First-principles data

According to r2SCAN, rhombohedral AlPt2Sr (R-3m) has an average Bader volume of Sr of 17.1 Å³, an average Bader volume of Pt of 26.0 Å³ and an average Bader volume of Al of 7.3 Å³.
At the r2SCAN level, monoclinic GaNi4Ta (C2/m) shows a volume of 12 Å^3/atom.
At the r2SCAN + SOC level, cubic GaIrRuFe (F-43m) shows a spin magnetisation of 0.91 T.
At the r2SCAN level, orthorhombic Ga2ZnMg4 (Cmcm) shows a zinc 3d occupation number per atom of 10, a Zn 3d-band center vs. EF (occupied states) of -7.58 eV, a gallium 4s occupation number per atom of 1.6, a Ga 4s-band center vs. EF (occupied states) of -6.21 eV, a gallium 4p occupation number per atom of 3.1 and a Ga 4p-band center vs. EF (occupied states) of -2.94 eV.
According to r2SCAN, orthorhombic RhCoP (Pnma) has a Co 3d partial density of states at the Fermi level per eV per Co atom of 0.85, a Rh 4d partial density of states at the Fermi level per eV per Rh atom of 0.57 and a P 3p partial density of states at the Fermi level per eV per P atom of 0.12.
At the r2SCAN level, rhombohedral ZnPt2RhSc4 (R-3m) shows a D(EF) with spin-orbit interaction of 0.45 per eV per atom and an atomisation energy per atom including spin-orbit effects of 5.17 eV/atom.
According to r2SCAN, tetragonal Rh5Ti4Hf (P4/mmm) has an imaginary part of the interband dielectric function at 0.5 eV of 86, an imaginary part of the interband dielectric function at 0.75 eV of 43, an imaginary part of the interband dielectric function at 1 eV of 23, an imaginary part of the interband dielectric function at 1.25 eV of 20, an imaginary part of the interband dielectric function at 1.5 eV of 19 and an imaginary part of the interband dielectric function at 2 eV of 15.
According to HSE06, orthorhombic MnCuO2F2 (Cmmm) has a calculated VBM–CBM gap of 0.0 eV.
According to r2SCAN, Zr2Rh3Zn2 (C2/m) has a Zr 4d partial density of states at the Fermi level per eV per Zr atom of 0.49, a Rh 4d partial density of states at the Fermi level per eV per Rh atom of 0.26 and a Zn 3d partial density of states at the Fermi level per eV per Zn atom of 0.008.
At the r2SCAN+rVV10 level, orthorhombic C10H10AuCl5N2 (Ibam) shows a nitrogen electric field gradient (Vzz) of 1.88 ×10²¹ V/m², an asymmetry parameter η of the N EFG tensor of 0.85, a N quadrupolar coupling magnitude of 0.928 MHz and a N NQR frequency ν_NQR (highest line) of 0.893 MHz.
At the r2SCAN level, orthorhombic CrNi2S4 (Imma) shows a stiffness matrix element C44 of 47.0 GPa, a stiffness matrix element C55 of 40.8 GPa and a stiffness matrix element C66 of 31.8 GPa.
At the r2SCAN level, monoclinic WCaO4 (P2_1/c) shows a me* along c of 0.30 m0 and an effective electron mass in the b direction of 0.54 m0.